{"compound": "Ag₂Ba₄N", "space_group": "P2₁/m", "method": "PBEsol", "elastic Debye temperature [K]": 109.0}
{"compound": "C₅Ta₂Zr₃", "space_group": "C2/m", "method": "PBEsol", "elastic Debye temperature [K]": 658.1}
{"compound": "Br₂ClCs₂IPt", "space_group": "Pm", "method": "r2SCAN", "elastic Debye temperature [K]": 108.2}
{"compound": "La6IrRhO14", "space_group": "C2/m", "method": "r2SCAN", "remark": "doubtful", "elastic Debye temperature [K]": 399.8}